Calculated properties

crystal  symmetry  case  method  calculated energy gap [eV]  experimental value
Be1 S2 Zn1  P3m1, #156  -  GLLB-SC  4.90  -
B1 sodium fluoride  -  at 4.5 GPa  GW (G0W0@PBEsol)  11.14  NaF (Fm-3m) at ambient pressure: band gap = 11.5 eV